Computed values

Formula	Symmetry	Method	Enthalpy of mixing ΔH_mix from the C2/m end members BaSI and BaSeI [meV atom⁻¹]
Ba2SeSI2	C2	r2SCAN+SOC	8.547